Formula & System & Functional & Result \\
\hline
the gas-phase oxidative addition Ir(acac) + HCl → IrH(acac)Cl & acac: acetylacetonate & ωB97X-D3(BJ) & q_Hirshfeld(Ir) in the product 0.29 e \\
gas-phase oxidative addition of H₂O to Ir(Me-amd)(CO)₂ to give IrH(Me-amd)(OH)(CO)₂ & Me-amd: N,N'-dimethylacetamidinate & ωB97X-D3(BJ) & q_Hirshfeld(Ir) in the product 0.25 e \\
the gas-phase insertion IrH(PF3)4 + SiH2 → Ir(SiH3)(PF3)4 & - & ωB97X-D3(BJ) & q_Hirshfeld(Ir) in the product -0.25 e; q_Hirshfeld(Si) in the product 0.15 e \\